* TaWB₃ (Cmcm, orthorhombic): r²SCAN interband contribution to ε2 at 0.5 eV 69, interband contribution to ε2 at 0.75 eV 63, interband contribution to ε2 at 1 eV 61, interband contribution to ε2 at 1.25 eV 56, interband contribution to ε2 at 1.5 eV 46, interband contribution to ε2 at 2 eV 29